PbSi₇C₂ (Cm, No. 8)
functional: HSE06
remark: doubtful: it includes the strain energy of another functional's geometry
formation energy from the elements: 0.37 eV per atom